Calculated properties

Calculations on a surface Ir atom (bonded to 9 Ir, and to N of the adsorbate; 1.1 Å below the adsorbate-free surface's top heavy atom) beside reacted SiH(NMe2)3 (rearranged) on p(2×2)-O/Ir(111) (0.25 ML, fcc hollow) (coverage = 0.98/nm2) with r2SCAN on r2SCAN+rVV10 geometries (remark: other products may be lower) yield a Bader charge of Ir (ground state) of 0.09 e and a Bader charge of Ir (with the core hole, counting its charge) of -0.07 e.